chromium tantalum fluoride (CrTaF₆) in I4/mmm, (101) slab, terminated by Cr over 2 F, from the bulk band edges by DFT (r2SCAN) => ionization energy 4.2 eV
barium strontium oxide (Ba₂SrO₃) in Immm, (001) slab, terminated by a half layer of SrO over O, from the bulk band edges by hybrid DFT (HSE06) => ionization energy 4.1 eV
copper gallium aluminum selenide (Cu₂GaAlSe₄) in I-42m, (103) slab, terminated by a half layer of Cu over Se and Al, from the bulk band edges by hybrid DFT (HSE06) => ionization energy 5.6 eV
vanadium iridium germanide (VIrGe) in F-43m, (311) slab, terminated by Ir over Ge, from the bulk band edges by DFT (r2SCAN) => ionization energy 4.8 eV
PdF2-type magnesium fluoride(100) slab, terminated by F over Mg, from the bulk band edges by DFT (r2SCAN) => ionization energy 9.8 eV
BaYZn3GaO7 in P63mc, (10-10) surface, ending in half a plane of O over BaYZn, from the bulk band edges by hybrid DFT (HSE06) => ionization energy 6.3 eV
ramanite-(Rb) (RbB₅O₆(OH)₄·2H₂O), (100) slab, terminated by H over O, O (out of O₂H), OH (out of O₂H), B, B and O, from the bulk band edges by r2SCAN+rVV10 => ionization energy 7.7 eV
strontium palladium iridium oxide (Sr₃PdIrO₆) in C2/c, (111) slab, terminated by Sr over Sr and 2 O, from the bulk band edges by hybrid DFT (HSE06) => ionization energy 3.1 eV
chromium antimony triselenide(001) slab in Pnma, terminated by Se over Sb, from the bulk band edges by hybrid DFT (HSE06) => ionization energy 5.4 eV
calcite-type ScBO3 in R-3c, (01-12) surface, ending in half a plane of BO over O, from the bulk band edges by hybrid DFT (HSE06) => ionization energy 9.2 eV
cryolite-type sodium hexafluorogallate(10-1) slab, terminated by F over F, from the bulk band edges by hybrid DFT (HSE06) => ionization energy 10.0 eV
copper gallium aluminum selenide (CuGaAl₄Se₈) in P-42m, (103) slab, terminated by a half layer of CuGa over 2 Se, from the bulk band edges by DFT (r2SCAN) => ionization energy 5.2 eV
SnGe₂O₆(11-1) slab in C2/c, terminated by O over Ge, from the bulk band edges by DFT (r2SCAN) => ionization energy 8.9 eV
barium strontium yttrium oxide (BaSr₂Y₆O₁₂) in P-6, (11-20) slab, terminated by a half layer of BaSr₂ over 2 O and O, from the bulk band edges by DFT (r2SCAN) => ionization energy 3.8 eV
Ba₃GeO₅(100) slab in I4/mcm, terminated by Ba over 2 O, from the bulk band edges by hybrid DFT (HSE06) => ionization energy 2.6 eV
BeGeP₂(101) slab in I-42d, terminated by a half layer of P over Be, from the bulk band edges by hybrid DFT (HSE06) => ionization energy 5.3 eV
wurtz-stannite copper zinc silicon sulfide(110) slab, terminated by ZnS over CuS, from the bulk band edges by hybrid DFT (HSE06) => ionization energy 5.6 eV
Zn₂OS(101) slab in I-42d, terminated by a half layer of Zn over S, from the bulk band edges by hybrid DFT (HSE06) => ionization energy 6.8 eV
barium metaniobate(120) slab in Pbam, terminated by a half layer of BaO₂ over O, from the bulk band edges by hybrid DFT (HSE06) => ionization energy 6.7 eV
scandium(III) sulfate(10-14) slab in R-3c, terminated by ScO₂ over O, from the bulk band edges by DFT (r2SCAN) => ionization energy 7.6 eV
Ca₃BN₃(110) slab in P4/mmm, terminated by Ca₃BN₃ over Ca₃BN₃, from the bulk band edges by hybrid DFT (HSE06) => ionization energy 2.9 eV
yttrium borate(100) slab in Cmcm, terminated by O over B, from the bulk band edges by hybrid DFT (HSE06) => ionization energy 7.2 eV
perovskite barium zirconium sulfide(010) slab, terminated by S over Zr, from the bulk band edges by hybrid DFT (HSE06) => ionization energy 6.7 eV
yttrium gallium fluoride (YGaF₆) in Fm-3m, (110) slab, terminated by 2 F over YGaF₂, from the bulk band edges by hybrid DFT (HSE06) => ionization energy 13.2 eV
barium strontium hafnium oxide (BaSrHf₂O₆) in I-42m, (001) slab, terminated by BaSrO₂ over Hf₂O₄, from the bulk band edges by DFT (r2SCAN) => ionization energy 4.2 eV
lutetium zirconium oxide (Lu₄Zr₃O₁₂) in P1, (1-32) slab, terminated by Lu₄Zr₃O₁₁ over O, from the bulk band edges by DFT (r2SCAN) => ionization energy 5.8 eV
wurtz-stannite MnCu₂SiSe₄(010) slab, terminated by 2 Se over 2 Cu, from the bulk band edges by hybrid DFT (HSE06) => ionization energy 5.6 eV
ScNiON(001) slab in P4/mmm, terminated by ScN over NiO, from the bulk band edges by DFT (r2SCAN) => ionization energy 3.5 eV
FeMg₂TeO₆(001) slab in P1, terminated by Fe over 3 O, from the bulk band edges by r2SCAN+U => ionization energy 5.2 eV
Bi2O2(SeO4) in Ccce, (110) surface, ending in O over Bi, from the bulk band edges by hybrid DFT (HSE06) => ionization energy 7.4 eV
In3GaN4 in Cm, (001) surface, ending in half a plane of In over In and N, from the bulk band edges by hybrid DFT (HSE06) => ionization energy 4.9 eV
ZnGaAlO4 in Imma, (001) surface, ending in half a plane of Zn over 2 O, from the bulk band edges by hybrid DFT (HSE06) => ionization energy 7.3 eV